Simulation summary

Task: estimate the DFT-r2SCAN result for Nd2PdPb in Amm2 (remark: 4f moments left out; the magnetic order is undecided).
Answer: magnetization M 0.07 μ_B/atom

Q: What does DFT-r2SCAN give for Al₂Ag₃La₃ in #25 (remark: the magnetic order is undecided)?
A: The largest local moment is 0.14 Bohr magnetons, the volume magnetization μ_0M is 0.02 T, the abs((N_↑ − N_↓)/(N_↑ + N_↓)) at E_F is 1 % and the ferromagnetic stabilization energy relative to the lowest competing magnetic order is 0.0 meV per magnetic atom.

Q: What does r2SCAN+rVV10 give for RuSiO6 in Cm?
A: The ρ is 3.59 g/cm^3, the energy above the lowest-energy combination of other phases is 68 meV/atom and the E_coh per atom is 5.14 eV/atom.

Task: estimate the r2SCAN+rVV10 result for VRhS₄ in #14.
Answer: formation energy from the elements -0.72 eV/atom